With DFT (LDA), we obtain for a 2D sheet of monoclinic Cl₆CoIr (space group C2) (2 layers) a calculated minimum direct band gap of 0.820 eV. Calculations on the Sb_Sn defect (site 1 of 3) in trigonal C₂SiSn (space group P3m1) (1 in 9) with DFT-PBEsol yield a unit-cell edge length a of 3.317 Å, a cell length c of 16.41 Å, a ⟨dNN⟩ (dopant site, 4-fold coordination) of 2.079 Å and a relative change in volume per atom of -0.379 %.